DFT results

## bare (110) face of tungsten, reaction EtSH → C2H5S* + H* (by C-H scission; EtSH = ethanethiol), 1.13 nm² periodic slab, gas held at 10 Pa
transition-state theory on optB88-vdW//r2SCAN+rVV10 results
remark: r2SCAN+rVV10 missed its lab check on sticking probabilities; with estimated vibrations
log10 of the surface reaction rate constant relative to the adsorbed state, k in s⁻¹, T = 250 °C: 6.2

## clean (100) surface of TiN, reaction Mo(C6H6)2 → C12H11Mo* + H* (by C-H scission, on the surface's metal atoms) at a full inhibitor layer of butanethiol (bound by BuSH → C4H9S* + ½ H2; 5.6 per nm²), 1.78 nm² periodic slab, gas held at 10 Pa
transition-state theory on rev-vdW-DF2//r2SCAN+rVV10 results
remark: not checked against measurements; from a constrained structure, not a true saddle; its electronic state is in doubt; the inhibitors move aside, over an unknown barrier; the reference layer relaxed to a lower form; with estimated vibrations
log10 of the surface reaction rate constant relative to the adsorbed state, k in s⁻¹, T = 250 °C: -55.1

## bare (110) face of molybdenum, reaction SiMe(NMe2)3 → C7H20N3Si* + H* (by C-H scission; SiMe(NMe2)3 = tris(dimethylamino)(methyl)silane), 1.12 nm² periodic slab, gas held at 10 Pa
transition-state theory on rev-vdW-DF2//r2SCAN+rVV10 results
remark: this method missed its lab check on sticking probabilities; with estimated vibrations
log10 of the surface reaction rate constant relative to the adsorbed state, k in s⁻¹, T = 250 °C: 10.0

## bare (0001) face of ruthenium, reaction [C6H13S]* + Hf(NMe2)4 → NMe2* + [C6H13S]Hf(NMe2)3 (Hf(NMe2)4 = tetrakis(dimethylamido)hafnium) at a full inhibitor layer of hexanethiol (bound by HexSH → C6H13S* + ½ H2; 5.7 per nm²), less one molecule per cell,, 1.57 nm² periodic slab, gas held at 10 Pa
transition-state theory on optB88-vdW//r2SCAN+rVV10 results
remark: not checked against measurements; from a constrained structure, not a true saddle; with estimated vibrations
log10 of the surface reaction rate constant relative to the adsorbed state, k in s⁻¹, T = 250 °C: -39.6

## a-HfO$_{2}$ with a surface OH coverage of 6.7 per nm², reaction butanal → butanal* (bound by its C and its O), 1.19 nm² periodic slab, gas held at 10 Pa
transition-state theory on ωB97M-V//r2SCAN+rVV10 results
remark: r2SCAN+rVV10 missed its lab check on sticking probabilities; one patch of a glass that a learned potential made; with estimated vibrations
log10 of the surface reaction rate constant relative to the adsorbed state, k in s⁻¹, T = 250 °C: 7.6

## amorphous SiO2 with 4.1 OH per nm², reaction [C4H12NSi]* + Mo(PhEt)2 → [C4H12NSi]Mo(PhEt)* + PhEt (Mo(PhEt)2 = bis(ethylbenzene)molybdenum) at a full inhibitor layer of bis(dimethylamino)dimethylsilane (bound by SiMe2(NMe2)2 + H* → SiC4H12N* + C2H7N; 2.1 per nm²), less one molecule per cell,, 1.45 nm² cell, gas at 10 Pa
transition-state theory on HSE06-D3(BJ)//r2SCAN+rVV10 results
remark: not checked against measurements; a lower path may exist; from a constrained structure, not a true saddle; one patch of a glass that a learned potential made; the reference layer relaxed to a lower form; the slab has a lower form; with estimated vibrations
log10 of the surface reaction rate constant relative to the adsorbed state, k in s⁻¹, T = 250 °C: -14.3

## a-WO$_{3}$ with 4.1 OH/nm² (W native oxide model), reaction [C2H5O]* + MoO2Cl2 → Cl* + [C2H5O]MoO2Cl at a full inhibitor layer of ethanol (bound by EtOH + OH* → C2H5O* + H2O; 3.4 per nm²), 1.46 nm² periodic slab, gas held at 10 Pa
transition-state theory on optB88-vdW//r2SCAN+rVV10 results
remark: not checked against measurements; from a constrained structure, not a true saddle; one patch of a glass that a learned potential made; the products lie above the transition state; with estimated vibrations
log10 of the surface reaction rate constant relative to the adsorbed state, k in s⁻¹, T = 400 °C: -1.5

## a-Ta$_{2}$O$_{5}$ with a surface OH coverage of 4.7 per nm², reaction [C2H3O2]* + MoO2Cl2 → Cl* + [C2H3O2]MoO2Cl* at a full inhibitor layer of acetic acid (bound by AcOH + OH* → C2H3O2* + H2O; 3.9 per nm²), less one molecule per cell,, 1.27 nm² periodic slab, gas held at 10 Pa
transition-state theory on rev-vdW-DF2//r2SCAN+rVV10 results
remark: not checked against measurements; one patch of a glass that a learned potential made; the slab has a lower form; with estimated vibrations
log10 of the surface reaction rate constant relative to the adsorbed state, k in s⁻¹, T = 400 °C: 7.8

## amorphous TiO2 with 4.1 OH per nm², reaction O-H* + MoCl5 → O-MoCl4* + HCl at a full inhibitor layer of aniline (bound by aniline + OH* → C6H6N* + H2O; 2.7 per nm²), 1.46 nm² cell, gas at 10 Pa
transition-state theory on HSE06-D3(BJ)//r2SCAN+rVV10 results
remark: not checked against measurements; from a constrained structure, not a true saddle; its electronic state is in doubt; one patch of a glass that a learned potential made; the products lie above the transition state; with estimated vibrations
log10 of the surface reaction rate constant relative to the adsorbed state, k in s⁻¹, T = 400 °C: 6.2

## Si(100)-2×1:H, with a single H on every dimer atom, reaction RuCp2 → Ru(C5H5)* + C5H5* (with further changes of bonds, opening one of the surface's Si-Si bonds; RuCp2 = bis(cyclopentadienyl)ruthenium), 1.18 nm² periodic slab, gas held at 10 Pa
transition-state theory on HSE06-D3(BJ)//r2SCAN+rVV10 results
remark: r2SCAN+rVV10 missed its lab check on sticking probabilities; a higher saddle may lie on the way; other bonds change too; the saddle covers only part of the step; with estimated vibrations
log10 of the surface reaction rate constant relative to the adsorbed state, k in s⁻¹, T = 250 °C: -12.1

## a-Al$_{2}$O$_{3}$ with a surface OH coverage of 7.2 per nm², reaction WF6 → WF5* + F* at a full inhibitor layer of aniline (bound by aniline + OH* → C6H6N* + H2O; 4.5 per nm²), less one molecule per cell,, 1.11 nm² periodic slab, gas held at 10 Pa
transition-state theory on HSE06-D3(BJ)//r2SCAN+rVV10 results
remark: not checked against measurements; an unconfirmed saddle; its electronic state is in doubt; one patch of a glass that a learned potential made; the slab has a lower form; with estimated vibrations
log10 of the surface reaction rate constant relative to the adsorbed state, k in s⁻¹, T = 400 °C: -1.2

## native-oxide model for ruthenium consisting of a disordered RuO$_{2}$ layer on Ru(0001) with 3.8 OH per square nanometre, reaction Hf(NMe2)4 → C8H23HfN4* + H* (by C-H scission; Hf(NMe2)4 = tetrakis(dimethylamido)hafnium) at a full inhibitor layer of aniline (bound by aniline + OH* → C6H6N* + H2O; 3.8 per nm²), less one molecule per cell,, 1.57 nm² periodic slab, gas held at 10 Pa
transition-state theory on rev-vdW-DF2//r2SCAN+rVV10 results
remark: not checked against measurements; its electronic state is in doubt; one patch of a glass that a learned potential made; with estimated vibrations
log10 of the surface reaction rate constant relative to the adsorbed state, k in s⁻¹, T = 250 °C: 3.5

## Cu$_{2}$O(100) slab with 5.6 bridge-bonded OH per nm² (native Cu oxide model), reaction O-H* + Hf(NMe2)4 → O-Hf(NMe2)3* + HNMe2 (Hf(NMe2)4 = tetrakis(dimethylamido)hafnium) at a full inhibitor layer of butylphosphonic acid (bound by BuPO3H2 + OH* → PC4H10O3* + H2O; 5.6 per nm²), less one molecule per cell,, 1.43 nm² periodic slab, gas held at 10 Pa
transition-state theory on HSE06-D3(BJ)//r2SCAN+rVV10 results
remark: not checked against measurements; a surface atom is drawn up, over an unknown barrier; from a constrained structure, not a true saddle; the reference layer relaxed to a lower form; with estimated vibrations
log10 of the surface reaction rate constant relative to the adsorbed state, k in s⁻¹, T = 250 °C: -62.3

## β-Si$_{3}$N$_{4}$(0001) with 6.0 OH/nm² and 6.0 NH/nm², reaction O-H* + HfCpCl3 → O-HfCl3* + CpH (HfCpCl3 = trichloro(cyclopentadienyl)hafnium), 1.50 nm² periodic slab, gas held at 10 Pa
transition-state theory on ωB97M-V//r2SCAN+rVV10 results
remark: r2SCAN+rVV10 missed its lab check on sticking probabilities; includes a surface proton's move; the slab has a lower form; with estimated vibrations
log10 of the surface reaction rate constant relative to the adsorbed state, k in s⁻¹, T = 250 °C: -4.9

## bare Cu(111), reaction Hf(NMe2)4 → Hf(NMe2)3* + NMe2* (Hf(NMe2)4 = tetrakis(dimethylamido)hafnium) at a full inhibitor layer of butylphosphonic acid (bound by BuPO3H2 → PC4H10O3* + ½ H2; 5.4 per nm²), less one molecule per cell,, 1.48 nm² cell, gas at 10 Pa
transition-state theory on rev-vdW-DF2//r2SCAN+rVV10 results
remark: not checked against measurements; a surface atom is drawn up, over an unknown barrier; from a constrained structure, not a true saddle; the inhibitors move aside, over an unknown barrier; the reference layer relaxed to a lower form; with estimated vibrations
log10 of the surface reaction rate constant relative to the adsorbed state, k in s⁻¹, T = 250 °C: -24.1

## hydroxylated m-ZrO$_{2}$($\bar{1}$11) with 4.5 bridging OH/nm², reaction Ru(tmm)(CO)3 → Ru(tmm)(CO)2* + CO (Ru(tmm)(CO)3 = tricarbonyl(trimethylenemethane)ruthenium) at a full inhibitor layer of acetylacetone (enol) (bound by Hacac + OH* → C5H7O2* + H2O; 3.0 per nm²), 1.33 nm² periodic slab, gas held at 10 Pa
transition-state theory on HSE06-D3(BJ)//r2SCAN+rVV10 results
remark: not checked against measurements; from a constrained structure, not a true saddle; with estimated vibrations
log10 of the surface reaction rate constant relative to the adsorbed state, k in s⁻¹, T = 250 °C: -27.4